Computed values

| formula | symmetry | system | functional | remark | result |
|---|---|---|---|---|---|
| F-43m InAs host with silicon incorporated at 3.7% of the indium lattice positions (6.6×10²⁰ cm⁻³) | - | ordered neutral dopants, r2SCAN+rVV10 lattice parameters of the pristine host, spin-orbit coupling neglected | LAK on r2SCAN geometries | not checked against measurements; the sampled k-points may miss some valleys | Fermi energy above the conduction band edge for jellium doping of the pure host to the same electron density 1.213 eV |
| Al2IrLi | Fm-3m | orientation-averaged, single crystal, diffuse surface scattering (p = 0) | RPBE + a Boltzmann size-effect model | not checked against measurements; its bulk resistivity comes from a calculation that missed its lab check | electrical resistivity at T = 295 K for a square cross-section interconnect line with 5 nm width 27.6 uOhm cm; electrical resistivity at T = 295 K for a square cross-section interconnect line with 10 nm width 18.9 uOhm cm; electrical resistivity at T = 295 K for a square cross-section interconnect line with 20 nm width 14.5 uOhm cm; electrical resistivity at T = 295 K for a square cross-section interconnect line with 50 nm width 11.9 uOhm cm |